Calculated properties

Compound; Symmetry; Case; Method; Strain energy E_s [meV per atom]; Average of the two in-plane principal stresses (tension taken as positive) [GPa]
LiAsO3; R-3c, rhombohedral; (0001) plane strained biaxially by +0.5%; SevenNet-0 (machine-learned potential); 0.282; 0.747